Task: estimate the HSE06 with spin-orbit coupling result for triclinic Ga24NbB7N32 (P1).
Answer: Rashba-like share of the spin pattern at the bottom of the conduction band (HSE06 hybrid functional) 0.00 %, valence-band-edge valley splitting calculated with HSE06 0.000 meV and difference between the minimum direct gap and the fundamental gap (HSE06+SOC) 0.11 eV

Q: What does HSE06 with spin-orbit coupling give for TlBiO3 (Pca21)?
A: The Rashba-like share of the spin pattern at the bottom of the conduction band (HSE06 hybrid functional) is 0.00 %, the valence-band-edge valley splitting calculated with HSE06 is 0.000 meV and the difference between the minimum direct gap and the fundamental gap (HSE06+SOC) is 0.00 eV.